- film of ZrSi2 on Si(001), with segregated Er: DFT (r2SCAN) areal energy density of the interface 0.42 J/m²
- TaSi2 on CdZnTe2(001): r2SCAN with HSE06 band edges (remark: this method failed a lab check: a barrier's change between two contacts on one III–V crystal; this method failed a lab check: a barrier's change between two nitrides or other such compounds on Si or Ge) barrier height ΦBn 1.08 eV, barrier height ΦBp 0.40 eV